DFT results

monoclinic Cs4NaHf3H2F19 (P21/m); r²SCAN; volume: 16.9 Å³ per atom
tetragonal HgCdPb3 (I4mm); r²SCAN; volume: 28.0 Å³ per atom